NbSr$_{2}$N$_{3}$ (#15) by r2SCAN shifted to the HSE06 gap => refractive index extrapolated to infinite wavelength 2.36, ion-clamped dielectric constant 5.59, n(589 nm) 2.50, long-wavelength Δn 0.076, birefringence at 589 nm 0.063, Abbe number 13
CuAl2Cr3Se8 (R3m) by r²SCAN => C$_{11}$ 136 GPa, C$_{12}$ 53.5 GPa, C$_{13}$ 47.2 GPa, C$_{33}$ 145 GPa, C$_{44}$ 36.1 GPa, C$_{14}$ 8.8 GPa